Calculated properties

At the DFT (r2SCAN) level, the (110) surface of TaW3 (Fm-3m) shows a WF of 4.78 eV.
According to r2SCAN+rVV10, the (100) surface of Sc2ZrO (Cmmm) has a WF of 3.63 eV.
At the DFT (r2SCAN) level, a (0001)-oriented Li12Cd6In surface (R-3) shows a WF of 3.63 eV.
According to r2SCAN+rVV10, a (100)-oriented Ta2PtSe7 surface (C2/m) has a WF of 5.22 eV.
At the DFT (r2SCAN) level, a (301)-oriented CoIr8 surface (I4/mmm) shows a WF of 5.46 eV.
According to DFT (r2SCAN), a (211)-oriented Nb6PtCu surface (Pm-3) has a WF of 3.95 eV.
According to DFT (r2SCAN), a (105)-oriented YFe2Si2 surface (I4/mmm) has a WF of 3.70 eV.
According to DFT (r2SCAN), a (111)-oriented Rh2Pt5 surface (C2/m) has a WF of 5.17 eV.
According to DFT (r2SCAN), the (210) surface of ErIrGa (Pnma) has a WF of 3.76 eV.
According to DFT (r2SCAN), the (114) surface of Pd7InGe2 (I4/mmm) has a WF of 4.67 eV.
According to DFT (r2SCAN), a (11-21)-oriented ruthenium monoboride surface (P-6m2) has a WF of 4.48 eV.
At the DFT (r2SCAN) level, a (001)-oriented Mg4Ag3Tl surface (P4/mmm) shows a WF of 4.02 eV.
According to r2SCAN+rVV10, the (201) surface of L10 CoPt (P4/mmm) has a WF of 4.88 eV.
At the DFT (r2SCAN) level, the (11-22) surface of BaPd3Ga2 (P6/mmm) shows a WF of 3.46 eV.
At the DFT (r2SCAN) level, a (10-14)-oriented Sc2In2S surface (R-3m) shows a WF of 3.53 eV.
According to r2SCAN+rVV10, a (100)-oriented platinum pernitride surface (Pa-3) has a WF of 4.92 eV.
At the r2SCAN+rVV10 level, a (10-11)-oriented Sc2Fe3Ru surface (P6_3/mmc) shows a WF of 3.45 eV.
According to DFT (r2SCAN), a (015)-oriented Pd3Ag4 surface (Immm) has a WF of 4.67 eV.
According to r2SCAN+rVV10, the (151) surface of ScIn2 (Cmmm) has a WF of 3.99 eV.
At the DFT (r2SCAN) level, the (11-2) surface of Y2PtGe (P21/m) shows a WF of 3.72 eV.
At the DFT (r2SCAN) level, a (100)-oriented PbGe7 surface (P-43m) shows a WF of 4.45 eV.
According to DFT (r2SCAN), the (012) surface of Sc3Rh2Ga9 (Immm) has a WF of 4.19 eV.
According to DFT (r2SCAN), the (01-18) surface of Ba4O3 (R-3m) has a WF of 2.48 eV.
At the r2SCAN+U+rVV10 level, a (0001)-oriented CuMn2O6 surface (P-31m) shows a WF of 7.44 eV.